Computed values

compound, system, functional, remark, standard deviation over sites of the formation energy (charge +1) [eV]
hydrogen substituting for oxygen (H_O) in amorphous InGaZnO4 generated with a cooling rate of 3 K/ps, "EF − E_CBM = 0, vs. ½O2 and ½H2", DD-PBE0, a learned potential made the glass; not checked against measurements, 0.43